Relaxed structures from a DFT study of the reaction Ta-N-H* + BCl3 → Ta-N-BCl2* + HCl (next cycle's ligand exchange; following N-H* + TaCl5 → N-TaCl4* + HCl and then N-TaCl4* + NH3 → N-TaCl3(NH2)* + HCl and then N-TaCl3(NH2)* + NH3 → N-TaCl2(NH2)2* + HCl and then N-TaCl2(NH2)2* + NH3 → N-TaCl(NH2)3* + HCl and then N-TaCl(NH2)3* + NH3 → N-Ta(NH2)4* + HCl; the grafted Ta is bonded to one NH of the surface) on β-Si3N4(0001) with 6.0 NH2 and 6.0 NH per nm²

They can include metastable forms, forms that only their symmetry keeps from distorting, and reference structures, such as a clean host or a free molecule. Many lattices were held, and may come from another functional. Learned potentials proposed many of the starting structures, and made any amorphous part.

A slab (1 B, 3 Cl, 52 H, 73 N, 45 Si and 1 Ta atoms), relaxed in r2SCAN+rVV10 with the first 60 atoms held:
175
Lattice="13.1581 0 0 -6.5791 11.3953 0 0 0 25" pbc="T T F"
H 10.907 0.976 6
H 6.859 1.361 6
H 1.971 1.461 6
H 4.328 4.775 6
H 0.28 5.159 6
H 8.55 5.26 6
H -2.251 8.573 6
H 6.859 8.958 6
H 1.971 9.058 6
H 4.546 1.866 6.36
H -0.657 2.727 6.36
H 9.268 3.005 6.359
H -2.033 5.664 6.36
H 5.922 6.525 6.36
H 2.69 6.803 6.359
H 4.546 9.463 6.36
H -0.657 10.323 6.36
H -3.89 10.602 6.359
N 8.772 0 7.197
Si 10.487 0.212 7.197
Si 7.731 1.378 7.197
Si 1.52 2.207 7.197
N -0.203 2.392 7.197
N 4.609 2.426 7.197
N 8.752 2.779 7.197
N 2.193 3.798 7.197
Si 3.908 4.011 7.197
Si 1.152 5.177 7.197
Si 8.099 6.006 7.197
N -1.97 6.225 7.197
N 6.376 6.19 7.197
N 2.173 6.577 7.197
N -4.386 7.597 7.197
Si -2.672 7.809 7.197
Si 7.731 8.975 7.197
Si 1.52 9.804 7.197
N -0.203 9.989 7.197
N 4.609 10.023 7.197
N -4.406 10.375 7.197
N 4.386 0 8.649
N 10.985 1.02 8.649
N 1.97 1.372 8.649
N 6.782 1.406 8.649
Si 5.059 1.591 8.649
Si -1.152 2.42 8.649
Si 9.251 3.586 8.649
N -2.193 3.798 8.649
N 4.406 4.818 8.649
N 0.203 5.205 8.649
N 8.549 5.171 8.649
Si -1.52 5.39 8.649
Si 5.427 6.218 8.649
Si 2.672 7.384 8.649
N 4.386 7.597 8.649
N -2.173 8.617 8.649
N 1.97 8.969 8.649
N 6.782 9.003 8.649
Si 5.059 9.188 8.649
Si -1.152 10.017 8.649
Si -3.908 11.183 8.649
Si 10.492 0.202 10.103
Si 7.737 1.391 10.104
Si 1.505 2.207 10.103
N -0.219 2.392 10.094
N 4.62 2.414 10.097
N 8.759 2.792 10.095
N 2.192 3.798 10.132
Si 3.913 3.999 10.103
Si 1.156 5.186 10.102
Si 8.087 6.006 10.104
N -1.962 6.213 10.093
N 6.361 6.189 10.096
N 2.183 6.587 10.092
N -4.385 7.596 10.128
Si -2.665 7.798 10.102
Si 7.741 8.986 10.1
Si 1.504 9.805 10.096
N -0.22 9.988 10.094
N 4.615 10.01 10.094
N -4.398 10.39 10.095
N 2.192 11.394 10.135
Si 2.676 7.396 11.545
N 1.952 8.966 11.547
Si 5.079 9.182 11.549
N 4.386 0.003 11.649
N 10.988 1.006 11.555
N 1.952 1.378 11.556
N 6.797 1.418 11.561
Si 5.078 1.589 11.56
Si -1.163 2.411 11.557
Si 9.246 3.602 11.558
N -2.194 3.8 11.645
N 4.407 4.804 11.558
N 0.212 5.224 11.555
N 8.53 5.174 11.556
Si -1.51 5.388 11.557
Si 5.424 6.202 11.56
N -2.169 8.601 11.557
N 6.796 9.013 11.55
Si -1.168 10.006 11.554
Si -3.914 11.2 11.557
N 4.391 7.593 11.652
N -0.157 2.427 12.937
N 4.572 2.455 12.946
N 8.76 2.72 12.939
N 6.424 6.204 12.944
N -2.025 6.252 12.936
N 2.188 6.516 12.94
N -0.153 10.029 12.931
N 4.554 10.057 12.915
N -4.409 10.323 12.937
Si 10.484 0.237 13.026
Si 7.725 1.366 13.027
Si 1.537 2.209 13.021
Si 3.9 4.023 13.02
Si 1.137 5.152 13.017
Si 8.122 6 13.029
Si -2.691 7.824 13.021
Si 7.718 8.961 13.019
Si 1.54 9.829 12.989
N 8.778 0.001 13.187
N 2.195 3.799 13.171
N 8.762 7.598 13.177
H 4.151 1.823 13.629
H 9.506 2.686 13.635
H -0.497 3.096 13.629
H -2.456 5.622 13.616
H 2.984 6.386 13.571
H -3.657 10.284 13.627
H -0.491 10.718 13.605
H 6.066 6.831 13.662
H 4.317 9.436 13.68
H 1.721 7.873 14.094
N 10.929 1.105 14.443
N 6.731 1.277 14.439
N 2.106 1.386 14.427
N 4.309 4.935 14.44
N 0.145 5.105 14.425
N 8.715 5.175 14.42
N -2.234 8.72 14.426
N 1.922 8.857 14.387
N 6.706 8.952 14.427
H 11.908 1.341 14.541
H -0.549 5.837 14.517
H 1.802 0.433 14.573
H 6.077 2.035 14.589
H 8.393 4.227 14.557
H 5.29 5.109 14.626
H -1.241 8.855 14.562
H 6.267 9.842 14.638
H 10.579 0.657 15.286
H 7.254 1.073 15.283
H 2.044 1.924 15.282
H 3.876 4.555 15.276
H 0.664 4.995 15.288
H 8.595 5.709 15.274
H -2.677 8.401 15.28
H 7.177 8.613 15.261
H 4.799 8.323 15.504
H 3.969 6.988 15.834
H -0.19 10.293 16.009
N 4.223 7.895 16.241
Ta 2.153 8.989 16.292
N 0.475 9.952 16.695
Cl 6.469 6.3 16.772
N 3.303 10.464 16.959
N 1.681 7.282 17.173
H 4.243 10.324 17.32
H 2.929 11.35 17.274
H 0.727 7.082 17.447
B 5.227 7.597 17.379
H 0.167 10.23 17.62
H 2.334 6.749 17.74
Cl 6.186 9.152 17.793
Cl 4.392 6.937 18.89

A slab (1 B, 3 Cl, 52 H, 73 N, 45 Si and 1 Ta atoms), relaxed in r2SCAN+rVV10 with the first 60 atoms held:
175
Lattice="13.1581 0 0 -6.5791 11.3953 0 0 0 25" pbc="T T F"
H 10.907 0.976 6
H 6.859 1.361 6
H 1.971 1.461 6
H 4.328 4.775 6
H 0.28 5.159 6
H 8.55 5.26 6
H -2.251 8.573 6
H 6.859 8.958 6
H 1.971 9.058 6
H 4.546 1.866 6.36
H -0.657 2.727 6.36
H 9.268 3.005 6.359
H -2.033 5.664 6.36
H 5.922 6.525 6.36
H 2.69 6.803 6.359
H 4.546 9.463 6.36
H -0.657 10.323 6.36
H -3.89 10.602 6.359
N 8.772 0 7.197
Si 10.487 0.212 7.197
Si 7.731 1.378 7.197
Si 1.52 2.207 7.197
N -0.203 2.392 7.197
N 4.609 2.426 7.197
N 8.752 2.779 7.197
N 2.193 3.798 7.197
Si 3.908 4.011 7.197
Si 1.152 5.177 7.197
Si 8.099 6.006 7.197
N -1.97 6.225 7.197
N 6.376 6.19 7.197
N 2.173 6.577 7.197
N -4.386 7.597 7.197
Si -2.672 7.809 7.197
Si 7.731 8.975 7.197
Si 1.52 9.804 7.197
N -0.203 9.989 7.197
N 4.609 10.023 7.197
N -4.406 10.375 7.197
N 4.386 0 8.649
N 10.985 1.02 8.649
N 1.97 1.372 8.649
N 6.782 1.406 8.649
Si 5.059 1.591 8.649
Si -1.152 2.42 8.649
Si 9.251 3.586 8.649
N -2.193 3.798 8.649
N 4.406 4.818 8.649
N 0.203 5.205 8.649
N 8.549 5.171 8.649
Si -1.52 5.39 8.649
Si 5.427 6.218 8.649
Si 2.672 7.384 8.649
N 4.386 7.597 8.649
N -2.173 8.617 8.649
N 1.97 8.969 8.649
N 6.782 9.003 8.649
Si 5.059 9.188 8.649
Si -1.152 10.017 8.649
Si -3.908 11.183 8.649
Si 10.492 0.201 10.102
Si 7.737 1.386 10.103
Si 1.503 2.208 10.102
N -0.223 2.392 10.097
N 4.618 2.414 10.094
N 8.763 2.789 10.098
N 2.19 3.799 10.13
Si 3.912 3.997 10.1
Si 1.156 5.189 10.104
Si 8.09 6.012 10.101
N -1.959 6.213 10.097
N 6.363 6.189 10.093
N 2.183 6.588 10.093
N -4.382 7.601 10.125
Si -2.662 7.799 10.103
Si 7.74 8.987 10.101
Si 1.504 9.803 10.1
N -0.219 9.991 10.092
N 4.616 10.009 10.096
N -4.402 10.392 10.094
N 2.193 11.391 10.131
Si 2.675 7.395 11.548
Si -1.169 10.014 11.548
N 4.38 0.004 11.645
N 10.98 1.004 11.559
N 1.95 1.379 11.554
N 6.797 1.407 11.554
Si 5.08 1.588 11.555
Si -1.168 2.407 11.56
Si 9.247 3.611 11.551
N 4.409 4.8 11.553
N 0.219 5.233 11.563
N 8.543 5.188 11.553
Si -1.504 5.395 11.565
Si 5.421 6.201 11.553
N 4.39 7.594 11.647
N -2.159 8.601 11.554
N 1.941 8.963 11.559
N 6.795 9.006 11.553
Si 5.08 9.181 11.552
Si -3.92 11.2 11.557
N -2.19 3.805 11.655
N -0.157 2.418 12.94
N 4.574 2.452 12.94
N 8.719 2.744 12.922
N 6.422 6.202 12.937
N -0.164 10.058 12.935
N 4.565 10.054 12.926
N -4.425 10.329 12.935
Si 10.468 0.223 13.027
Si 7.714 1.376 13.034
Si 1.541 2.208 13.019
Si 3.904 4.019 13.017
Si 1.146 5.157 13.027
Si 8.118 6.009 13.023
N -2.009 6.267 12.951
N 2.206 6.515 12.951
Si -2.683 7.841 13.025
Si 7.72 8.956 13.021
Si 1.527 9.826 13.006
N 8.764 0.009 13.178
N 2.199 3.798 13.172
N -4.383 7.595 13.167
H 4.145 1.82 13.618
H -0.484 3.117 13.609
H -2.399 5.633 13.648
H 3.024 6.344 13.55
H 6.083 6.878 13.624
H -3.665 10.267 13.616
H -0.466 10.812 13.556
H 4.291 9.431 13.68
H 9.183 3.075 13.758
H 2.04 7.897 14.085
N 2.113 1.383 14.421
N 4.319 4.947 14.411
N 0.172 5.072 14.433
N 8.634 5.174 14.446
N -2.274 8.8 14.383
N 1.991 8.893 14.396
N 6.73 8.868 14.435
H -1.397 9.296 14.417
N 11.013 0.903 14.521
H 11.969 1.245 14.483
N 6.766 1.321 14.451
H 1.816 0.428 14.567
H 6.02 1.971 14.637
H 5.289 5.172 14.578
H -0.62 5.664 14.627
H 6.125 9.648 14.653
H 8.067 4.406 14.781
H 10.43 1.612 14.947
H 7.019 0.728 15.232
H 8.924 5.758 15.222
H 2.089 1.915 15.281
H 0.53 4.616 15.259
H 3.83 4.714 15.264
H -2.674 8.613 15.293
H 7.232 8.566 15.262
H -0.453 8.063 15.564
H 4.017 10.864 15.861
H 0.512 6.903 16.092
Ta 2.014 9.141 16.319
N 0.088 7.786 16.388
N 3.612 10.234 16.575
Cl -2.071 6.047 16.821
N 0.723 10.512 16.943
H 7.595 0.004 17.33
N 2.656 7.573 17.339
H -0.214 10.277 17.263
B -0.942 7.441 17.472
H 4.047 10.424 17.473
H 3.629 7.475 17.601
Cl -2.037 8.922 17.812
H 2.062 7.005 17.936
Cl -0.115 6.859 19.016

A slab (1 B, 3 Cl, 52 H, 73 N, 45 Si and 1 Ta atoms), relaxed in r2SCAN+rVV10 with the first 60 atoms held:
175
Lattice="13.1581 0 0 -6.5791 11.3953 0 0 0 25" pbc="T T F"
H 10.907 0.976 6
H 6.859 1.361 6
H 1.971 1.461 6
H 4.328 4.775 6
H 0.28 5.159 6
H 8.55 5.26 6
H -2.251 8.573 6
H 6.859 8.958 6
H 1.971 9.058 6
H 4.546 1.866 6.36
H -0.657 2.727 6.36
H 9.268 3.005 6.359
H -2.033 5.664 6.36
H 5.922 6.525 6.36
H 2.69 6.803 6.359
H 4.546 9.463 6.36
H -0.657 10.323 6.36
H -3.89 10.602 6.359
N 8.772 0 7.197
Si 10.487 0.212 7.197
Si 7.731 1.378 7.197
Si 1.52 2.207 7.197
N -0.203 2.392 7.197
N 4.609 2.426 7.197
N 8.752 2.779 7.197
N 2.193 3.798 7.197
Si 3.908 4.011 7.197
Si 1.152 5.177 7.197
Si 8.099 6.006 7.197
N -1.97 6.225 7.197
N 6.376 6.19 7.197
N 2.173 6.577 7.197
N -4.386 7.597 7.197
Si -2.672 7.809 7.197
Si 7.731 8.975 7.197
Si 1.52 9.804 7.197
N -0.203 9.989 7.197
N 4.609 10.023 7.197
N -4.406 10.375 7.197
N 4.386 0 8.649
N 10.985 1.02 8.649
N 1.97 1.372 8.649
N 6.782 1.406 8.649
Si 5.059 1.591 8.649
Si -1.152 2.42 8.649
Si 9.251 3.586 8.649
N -2.193 3.798 8.649
N 4.406 4.818 8.649
N 0.203 5.205 8.649
N 8.549 5.171 8.649
Si -1.52 5.39 8.649
Si 5.427 6.218 8.649
Si 2.672 7.384 8.649
N 4.386 7.597 8.649
N -2.173 8.617 8.649
N 1.97 8.969 8.649
N 6.782 9.003 8.649
Si 5.059 9.188 8.649
Si -1.152 10.017 8.649
Si -3.908 11.183 8.649
Si 10.493 0.202 10.103
Si 7.738 1.391 10.104
Si 1.505 2.207 10.102
N -0.219 2.392 10.094
N 4.62 2.414 10.097
N 8.76 2.792 10.095
N 2.192 3.798 10.13
Si 3.913 3.999 10.102
Si 1.157 5.186 10.102
Si 8.088 6.006 10.103
N -1.961 6.213 10.093
N 6.362 6.189 10.095
N 2.183 6.587 10.091
N -4.385 7.597 10.13
Si -2.665 7.798 10.103
Si 7.74 8.987 10.102
Si 1.504 9.805 10.096
N -0.22 9.989 10.094
N 4.615 10.009 10.095
N -4.399 10.39 10.095
N 2.192 11.394 10.135
Si 2.676 7.397 11.543
N 1.95 8.966 11.549
N 4.384 0.003 11.648
N 10.989 1.005 11.556
N 1.951 1.378 11.557
N 6.798 1.418 11.561
Si 5.078 1.589 11.56
Si -1.163 2.411 11.556
Si 9.247 3.602 11.557
N -2.193 3.8 11.644
N 4.41 4.803 11.556
N 0.213 5.225 11.556
N 8.532 5.174 11.555
Si -1.509 5.389 11.557
Si 5.424 6.202 11.558
N -2.17 8.601 11.558
N 6.797 9.014 11.555
Si 5.08 9.181 11.551
Si -1.169 10.008 11.553
Si -3.915 11.2 11.558
N 4.391 7.593 11.65
N -0.155 2.432 12.936
N 4.572 2.454 12.945
N 8.764 2.715 12.936
N 6.427 6.21 12.94
N -2.024 6.254 12.936
N 2.189 6.515 12.936
N -0.155 10.036 12.929
N 4.554 10.053 12.918
N -4.409 10.326 12.939
Si 10.485 0.234 13.025
Si 7.726 1.364 13.026
Si 1.539 2.211 13.021
Si 3.903 4.023 13.02
Si 1.138 5.151 13.018
Si 8.124 6.001 13.027
Si -2.689 7.826 13.023
Si 7.719 8.964 13.025
Si 1.537 9.825 12.994
N 2.198 3.801 13.17
N 8.763 7.6 13.183
N 2.2 11.392 13.193
H 4.146 1.822 13.627
H 9.51 2.684 13.633
H -0.491 3.111 13.622
H -2.451 5.622 13.618
H 2.992 6.377 13.555
H -3.656 10.284 13.627
H -0.494 10.725 13.602
H 6.068 6.838 13.656
H 4.336 9.434 13.689
H 1.695 7.867 14.098
N 10.944 1.107 14.436
N 6.735 1.292 14.442
N 2.108 1.389 14.426
N 4.325 4.941 14.429
N 0.149 5.107 14.426
N 8.715 5.167 14.413
N -2.235 8.725 14.428
N 1.901 8.849 14.393
N 6.707 8.954 14.434
H 11.922 1.358 14.501
H 8.386 4.22 14.547
H -0.538 5.843 14.527
H 1.807 0.436 14.576
H 6.077 2.05 14.573
H 5.312 5.105 14.596
H -1.245 8.876 14.569
H 6.254 9.834 14.652
H 10.641 0.637 15.284
H 7.273 1.132 15.287
H 2.068 1.929 15.281
H 3.903 4.589 15.284
H 0.662 4.977 15.289
H 8.605 5.694 15.272
H -2.678 8.407 15.281
H 7.146 8.562 15.261
H 3.886 6.923 15.522
H 4.759 8.256 15.733
H -0.081 10.489 15.957
N 4.07 7.665 16.21
Ta 2.14 9.003 16.299
N 0.581 10.16 16.653
Cl 6.543 6.448 16.778
N 3.472 10.337 16.951
H 3.209 11.283 17.194
N 1.476 7.428 17.269
B 4.821 6.971 17.366
H 4.28 10.053 17.499
H 2.058 6.678 17.633
H 0.535 7.37 17.634
H 0.322 10.54 17.557
Cl 3.914 5.398 17.853
Cl 5.003 8.09 18.823

A slab (1 B, 2 Cl, 51 H, 73 N, 45 Si and 1 Ta atoms), relaxed in r2SCAN+rVV10 with the first 60 atoms held:
173
Lattice="13.1581 0 0 -6.5791 11.3953 0 0 0 25" pbc="T T F"
H 10.907 0.976 6
H 6.859 1.361 6
H 1.971 1.461 6
H 4.328 4.775 6
H 0.28 5.159 6
H 8.55 5.26 6
H -2.251 8.573 6
H 6.859 8.958 6
H 1.971 9.058 6
H 4.546 1.866 6.36
H -0.657 2.727 6.36
H 9.268 3.005 6.359
H -2.033 5.664 6.36
H 5.922 6.525 6.36
H 2.69 6.803 6.359
H 4.546 9.463 6.36
H -0.657 10.323 6.36
H -3.89 10.602 6.359
N 8.772 0 7.197
Si 10.487 0.212 7.197
Si 7.731 1.378 7.197
Si 1.52 2.207 7.197
N -0.203 2.392 7.197
N 4.609 2.426 7.197
N 8.752 2.779 7.197
N 2.193 3.798 7.197
Si 3.908 4.011 7.197
Si 1.152 5.177 7.197
Si 8.099 6.006 7.197
N -1.97 6.225 7.197
N 6.376 6.19 7.197
N 2.173 6.577 7.197
N -4.386 7.597 7.197
Si -2.672 7.809 7.197
Si 7.731 8.975 7.197
Si 1.52 9.804 7.197
N -0.203 9.989 7.197
N 4.609 10.023 7.197
N -4.406 10.375 7.197
N 4.386 0 8.649
N 10.985 1.02 8.649
N 1.97 1.372 8.649
N 6.782 1.406 8.649
Si 5.059 1.591 8.649
Si -1.152 2.42 8.649
Si 9.251 3.586 8.649
N -2.193 3.798 8.649
N 4.406 4.818 8.649
N 0.203 5.205 8.649
N 8.549 5.171 8.649
Si -1.52 5.39 8.649
Si 5.427 6.218 8.649
Si 2.672 7.384 8.649
N 4.386 7.597 8.649
N -2.173 8.617 8.649
N 1.97 8.969 8.649
N 6.782 9.003 8.649
Si 5.059 9.188 8.649
Si -1.152 10.017 8.649
Si -3.908 11.183 8.649
N 8.772 -0.001 10.134
Si 10.493 0.201 10.104
Si 7.738 1.391 10.103
Si 1.505 2.208 10.102
N -0.219 2.391 10.095
N 4.619 2.414 10.096
N 8.761 2.791 10.095
N 2.192 3.799 10.132
Si 3.914 3.998 10.102
Si 1.157 5.187 10.102
Si 8.087 6.006 10.103
N -1.962 6.212 10.094
N 6.361 6.19 10.094
N 2.183 6.588 10.093
N -4.385 7.597 10.131
Si -2.665 7.798 10.102
Si 7.74 8.988 10.101
Si 1.504 9.805 10.097
N -0.22 9.989 10.093
N 4.616 10.009 10.096
N -4.399 10.391 10.095
Si 2.674 7.398 11.548
N 4.384 0.006 11.646
N 10.991 1.001 11.558
N 1.952 1.38 11.557
N 6.798 1.42 11.559
Si 5.079 1.591 11.56
Si -1.162 2.408 11.558
Si 9.246 3.6 11.558
N -2.193 3.797 11.645
N 4.409 4.803 11.554
N 0.213 5.223 11.556
N 8.533 5.173 11.555
Si -1.508 5.385 11.555
Si 5.422 6.203 11.556
N -2.168 8.601 11.555
N 1.949 8.968 11.551
N 6.798 9.017 11.554
Si 5.08 9.182 11.554
Si -1.17 10.009 11.551
Si -3.914 11.202 11.557
N 4.39 7.594 11.652
N -0.155 2.429 12.937
N 4.573 2.459 12.944
N 8.757 2.722 12.94
N 6.427 6.213 12.936
N -2.022 6.251 12.934
N 2.186 6.519 12.94
N -0.161 10.035 12.927
N 4.556 10.051 12.928
N -4.407 10.326 12.939
Si 10.482 0.234 13.028
Si 7.724 1.365 13.027
Si 1.539 2.212 13.021
Si 3.902 4.027 13.019
Si 1.139 5.156 13.019
Si 8.122 6.004 13.022
Si -2.685 7.824 13.019
Si 7.723 8.963 13.022
Si 1.53 9.827 12.995
N 2.197 3.803 13.178
N 8.769 7.599 13.179
N 2.196 11.393 13.183
H 4.159 1.826 13.631
H 9.509 2.676 13.631
H -0.498 3.097 13.628
H -2.445 5.62 13.618
H 2.979 6.397 13.577
H 6.088 6.888 13.622
H -3.655 10.289 13.628
H -0.499 10.724 13.601
H 4.286 9.426 13.681
H 1.683 7.889 14.15
N 10.918 1.115 14.439
N 6.729 1.276 14.434
N 2.104 1.384 14.427
N 4.327 4.958 14.416
N 0.144 5.111 14.426
N 8.691 5.178 14.425
N -2.224 8.719 14.426
N 1.894 8.875 14.407
N 6.718 8.894 14.419
H 11.899 1.341 14.543
H -0.539 5.851 14.521
H 1.788 0.433 14.564
H 6.084 2.034 14.609
H 8.381 4.225 14.56
H 5.307 5.147 14.581
H -1.229 8.857 14.552
H 6.116 9.675 14.639
H 10.551 0.679 15.283
H 7.221 0.992 15.274
H 2.035 1.921 15.282
H 3.871 4.664 15.271
H 0.66 4.993 15.291
H 8.603 5.712 15.281
H -2.65 8.379 15.28
H 7.142 8.508 15.252
H 4.277 7.626 15.466
H -0.224 10.323 16.029
Ta 2.173 9.103 16.308
N 4.048 8.055 16.362
N 0.506 10.137 16.709
Cl 6.305 6.55 17.028
N 3.236 10.677 16.967
H 9.391 0.129 17.32
B 4.938 7.684 17.342
N 1.534 7.55 17.38
H 4.161 10.561 17.361
H 0.228 10.536 17.598
H 2.147 6.835 17.743
H 0.632 7.522 17.834
Cl 4.816 8.268 19.019

A slab (1 B, 2 Cl, 51 H, 73 N, 45 Si and 1 Ta atoms), relaxed in r2SCAN+rVV10 with the first 60 atoms held:
173
Lattice="13.1581 0 0 -6.5791 11.3953 0 0 0 25" pbc="T T F"
H 10.907 0.976 6
H 6.859 1.361 6
H 1.971 1.461 6
H 4.328 4.775 6
H 0.28 5.159 6
H 8.55 5.26 6
H -2.251 8.573 6
H 6.859 8.958 6
H 1.971 9.058 6
H 4.546 1.866 6.36
H -0.657 2.727 6.36
H 9.268 3.005 6.359
H -2.033 5.664 6.36
H 5.922 6.525 6.36
H 2.69 6.803 6.359
H 4.546 9.463 6.36
H -0.657 10.323 6.36
H -3.89 10.602 6.359
N 8.772 0 7.197
Si 10.487 0.212 7.197
Si 7.731 1.378 7.197
Si 1.52 2.207 7.197
N -0.203 2.392 7.197
N 4.609 2.426 7.197
N 8.752 2.779 7.197
N 2.193 3.798 7.197
Si 3.908 4.011 7.197
Si 1.152 5.177 7.197
Si 8.099 6.006 7.197
N -1.97 6.225 7.197
N 6.376 6.19 7.197
N 2.173 6.577 7.197
N -4.386 7.597 7.197
Si -2.672 7.809 7.197
Si 7.731 8.975 7.197
Si 1.52 9.804 7.197
N -0.203 9.989 7.197
N 4.609 10.023 7.197
N -4.406 10.375 7.197
N 4.386 0 8.649
N 10.985 1.02 8.649
N 1.97 1.372 8.649
N 6.782 1.406 8.649
Si 5.059 1.591 8.649
Si -1.152 2.42 8.649
Si 9.251 3.586 8.649
N -2.193 3.798 8.649
N 4.406 4.818 8.649
N 0.203 5.205 8.649
N 8.549 5.171 8.649
Si -1.52 5.39 8.649
Si 5.427 6.218 8.649
Si 2.672 7.384 8.649
N 4.386 7.597 8.649
N -2.173 8.617 8.649
N 1.97 8.969 8.649
N 6.782 9.003 8.649
Si 5.059 9.188 8.649
Si -1.152 10.017 8.649
Si -3.908 11.183 8.649
Si 10.493 0.202 10.104
Si 7.739 1.391 10.102
Si 1.505 2.208 10.102
N -0.22 2.392 10.095
N 4.618 2.414 10.094
N 8.76 2.793 10.095
N 2.192 3.799 10.131
Si 3.913 3.998 10.102
Si 1.157 5.188 10.103
Si 8.086 6.006 10.103
N -1.961 6.212 10.094
N 6.361 6.189 10.095
N 2.183 6.589 10.094
N -4.386 7.597 10.132
Si -2.665 7.797 10.102
Si 7.739 8.987 10.101
Si 1.504 9.804 10.099
N -0.22 9.987 10.093
N 4.616 10.01 10.094
N -4.4 10.39 10.094
N 2.193 11.394 10.134
Si 2.675 7.398 11.55
Si -1.17 10.007 11.55
N 4.384 0.002 11.64
N 10.991 1.002 11.559
N 1.949 1.378 11.556
N 6.797 1.421 11.557
Si 5.077 1.587 11.554
Si -1.163 2.409 11.558
Si 9.247 3.603 11.558
N -2.192 3.8 11.645
N 4.411 4.8 11.556
N 0.216 5.228 11.56
N 8.53 5.176 11.558
Si -1.506 5.388 11.558
Si 5.42 6.202 11.557
N 4.39 7.594 11.645
N -2.17 8.6 11.557
N 1.947 8.967 11.554
N 6.796 9.019 11.555
Si 5.078 9.181 11.551
Si -3.914 11.202 11.555
N -0.156 2.43 12.939
N 4.567 2.447 12.936
N 8.761 2.721 12.938
N 6.422 6.217 12.94
N -2.026 6.252 12.936
N 2.198 6.518 12.945
N -0.162 10.038 12.928
N 4.548 10.047 12.923
N -4.403 10.325 12.936
Si 10.479 0.231 13.026
Si 7.723 1.368 13.023
Si 1.538 2.212 13.021
Si 3.904 4.017 13.019
Si 1.146 5.158 13.022
Si 8.117 6.006 13.026
Si -2.688 7.825 13.021
Si 7.721 8.966 13.021
Si 1.529 9.826 13
N 8.773 0.001 13.186
N 2.197 3.8 13.174
N 8.764 7.602 13.189
H 4.155 1.816 13.624
H 9.511 2.678 13.631
H -0.493 3.108 13.625
H -2.444 5.62 13.621
H 2.989 6.406 13.587
H 6.058 6.856 13.646
H -3.649 10.285 13.623
H -0.502 10.733 13.594
H 4.262 9.412 13.661
H 1.74 7.886 14.133
N 10.929 1.104 14.44
N 6.725 1.295 14.431
N 2.105 1.384 14.426
N 4.338 4.915 14.424
N 0.15 5.112 14.429
N 8.69 5.173 14.424
N -2.228 8.722 14.428
N 1.91 8.877 14.405
N 6.709 8.953 14.427
H 11.908 1.347 14.524
H -0.526 5.859 14.525
H 1.795 0.432 14.568
H 6.077 2.057 14.579
H 8.374 4.22 14.551
H 5.318 5.099 14.594
H -1.234 8.864 14.558
H 6.185 9.802 14.598
H 10.592 0.652 15.287
H 7.237 1.069 15.276
H 2.053 1.924 15.28
H 3.871 4.625 15.275
H 0.671 4.998 15.291
H 8.588 5.7 15.282
H -2.657 8.387 15.281
H 7.167 8.631 15.271
H -0.157 10.465 15.9
H 4.653 8.466 15.973
Ta 2.114 9.059 16.322
N 3.956 7.946 16.512
N 0.518 10.218 16.617
Cl 6.347 6.556 16.915
B 4.571 6.843 17.05
N 3.281 10.551 17.02
H 9.504 0.075 17.245
N 1.306 7.555 17.326
H 4.156 10.39 17.501
H 0.229 10.641 17.492
H 1.814 6.764 17.699
H 0.353 7.571 17.655
Cl 3.739 5.539 17.959
